Bi2BaSe4 [#63] by hybrid DFT (HSE06) → calculated min. direct gap 1.11 eV, bandgap calculated with spin–orbit coupling (SOC) 0.36 eV, calculated Eg^dir (with SOC) 0.36 eV
Al3FeZn2O8 [#166] by GW (G0W0@r2SCAN) → calculated min. direct gap 3.97 eV, bandgap calculated with spin–orbit coupling (SOC) 3.95 eV, Z(VBM) 0.72, quasiparticle weight at the conduction band minimum 0.68